Computed values

formula & space group & system & method & remark & result \\
\hline
HfZr2Ni & P4/mmm & in the unit cell of HfZr2Pd & DFT-HSE06 & - & computed electronic band gap 0.00 eV \\
Sr3Se2Te & P-3m1 & - & DFT-r2SCAN & - & Debye temperature from elastic wave velocities 249.4 K \\
NbCu3 & I4/mmm & - & LAK & doubtful: it includes the strain energy of another functional's geometry & formation energy from the elements 0.14 eV atom⁻¹ \\
VWO5 & P4/n & - & HSE06+D3(BJ) & - & second-order elastic constant C44 28.06 GPa; ω_max(Γ) of the simulation cell 1064 cm^-1; largest local magnetic moment (spin contribution) 0.757 μ_B; Poisson's ratio (Hill) 0.091 \\
ZrGaAl2 & Fmmm & - & HISS & - & density of states within about 0.4 eV of the Fermi energy 0.242 states/eV per atom \\
MgPtNiAl & F-43m & - & EAM (force field) & - & softest optical mode frequency at q = 0 (negative if unstable) 116.6 cm^-1 \\
V2TiReS8 & Pmm2 & - & vdW-DF2 & - & density of states within about 0.4 eV of the Fermi energy 0.288 states/eV per atom; DOS spin polarization near E_F 41.74 %; largest local magnetic moment (spin contribution) 0.887 μ_B \\
TaMo5 & P2/m & -2% uniaxial strain parallel to [100] & DFT-HSE06 & - & average volume per atom 15.7 Å³/atom \\
LaPd2Al3 & P6/mmm & - & DFT-HSE06 & - & density of states within about 0.2 eV of the Fermi energy 0.282 states/eV per atom \\
VRh & Cmmm & - & SevenNet-0 (machine-learned potential) & without LO-TO splitting & maximum zone-center phonon frequency (no LO-TO splitting) 282 cm^-1 \\
CaIr2SiGe & I4mm & - & WC & - & computed electronic band gap 0.00 eV \\
MgSc2Pd3 & P4/mmm & - & PET-OMat-S (machine-learned potential) & - & average volume per atom 17.6 Å³/atom \\
Cs3At2IBr3Cl3 & Cm & - & r²SCAN+D3(BJ)-ATM & doubtful: it includes the strain energy of another functional's geometry & formation energy from the elements -1.43 eV atom⁻¹ \\
NiCu & Pm-3m & in the unit cell of PdCu & DFT-r2SCAN & - & density of states within about 0.2 eV of the Fermi energy 1.129 states/eV per atom; mean Fermi speed 3.099 10⁵ m/s; DOS spin polarization near E_F -65.60 %; largest local magnetic moment (spin contribution) 0.561 μ_B \\
W & Pm-3n & - & revTPSS & - & density of states within about 0.4 eV of the Fermi energy 0.431 states/eV per atom \\
SnWO5 & Amm2 & - & DFT-HSE06 & - & computed electronic band gap 1.27 eV \\